{"formula": "monoclinic SrPbCuO3 (strontium lead copper oxide)", "sg": "C2/c", "xc": "vdW-DF-cx", "electronic DOS in a window of about ±0.4 eV centered on the Fermi energy [states/eV per atom]": 0.155}
{"formula": "Mg5Bi intermetallic", "case": "(10-10) surface slab, ~8 Å thick ({11-20} of the parent hexagonal lattice)", "xc": "HSEsol", "electron work function [eV]": 3.44}
{"formula": "Mg2Al2Se3Te2", "sg": "P-3m1", "xc": "r2SCAN+D3(BJ)", "cell length a [angstrom]": 4.030, "c-axis length [angstrom]": 16.54}
{"formula": "monoclinic Sb1 Si1 Te2 Y4", "sg": "P2/m", "case": "phosphorus-for-tellurium substitution (P(Te)) (site 2 of 2), 8.33% P-doped", "xc": "DFT-PBEsol", "electronic DOS in a window of about ±0.4 eV centered on the Fermi energy [states/eV per atom]": 0.262}